{"compound": "Li2BiSbO6", "space_group": "C2", "method": "r2SCAN", "ε(0)": 9.1}
{"compound": "CsHgBr3", "space_group": "P3_121", "method": "r2SCAN+rVV10", "ε(0)": 13.1}
{"compound": "FrLaO2", "space_group": "P4/nmm", "method": "HSE06", "ε(0)": 14.1}
{"compound": "CaPtO3", "space_group": "Cmcm", "method": "r2SCAN", "ε(0)": 12.3}
{"compound": "Sr10Al2ClF25", "space_group": "Fd-3m", "method": "r2SCAN", "ε(0)": 8.5}
{"compound": "BiPoI", "space_group": "P3m1", "method": "r2SCAN+rVV10", "ε(0)": 29.3}
{"compound": "RbSiF5", "space_group": "R32", "method": "r2SCAN", "ε(0)": 4.3}
{"compound": "NaMgAlF6", "space_group": "Imma", "method": "r2SCAN", "ε(0)": 5.4}
{"compound": "BaZrN2", "space_group": "P4/nmm", "method": "r2SCAN+rVV10", "ε(0)": 28.4}
{"compound": "MgPd(SO4)2", "space_group": "P2_1/c", "method": "r2SCAN", "ε(0)": 7.0}
{"compound": "NaLi3(BF4)4", "space_group": "P2/m", "method": "r2SCAN", "ε(0)": 5.9}
{"compound": "KYHgTe3", "space_group": "Cmcm", "method": "r2SCAN+rVV10", "ε(0)": 14.7}